Simulation summary

r2SCAN+rVV10 run on WMoSe₃Te (space group P6̄m2), neutral antisite Se on the W sublattice (Se_W), 48-atom host supercell, chemical potentials taken from the elemental phases finished: ΔEf = 4.69 eV